Formula	Symmetry	System	Functional	OOH adsorption energy E_ads calculated within the random-phase approximation (RPA) [eV]
PdSbSe	P213	(100) surface, sites: 1	RPA, on RPBE's structures	3.64